1. tetragonal barium tungsten oxide: hybrid DFT (HSE06) lattice constant a 5.659 angstrom, unit-cell edge length c 12.72 angstrom, calculated density 6.281 g/cc, mean nearest-neighbour (NN) spacing 1.945 angstrom, average distance from W to its 4 nearest neighbors 1.783 angstrom [lab value: a = 5.64, c = 12.689 Å (tetragonal), density = 6.4 g/cm³ (tetragonal)]
2. antifluorite magnesium methanide: hybrid DFT (HSE06) lattice constant a 5.411 angstrom, calculated density 2.542 g/cc, mean nearest-neighbour (NN) spacing 2.343 angstrom, average distance from Mg to its 4 nearest neighbors 2.343 angstrom [lab value: density = 2.503 g/cm³ (cubic)]
3. delafossite CuInO2 (R-3m): hybrid DFT (HSE06) lattice constant a 3.310 angstrom, unit-cell edge length c 17.34 angstrom, calculated density 6.368 g/cc, mean nearest-neighbour (NN) spacing 1.924 angstrom, average distance from In to its 6 nearest neighbors 2.182 angstrom [lab value: a = 3.292, c = 17.388 Å (delafossite)]
4. SrLiBiTe3 (P21/m): hybrid DFT (HSE06) lattice constant a 9.298 angstrom, cell parameter along the b axis 4.477 angstrom, unit-cell edge length c 9.745 angstrom, calculated density 5.779 g/cc, mean nearest-neighbour (NN) spacing 2.978 angstrom, β (conventional cell) 103.5 deg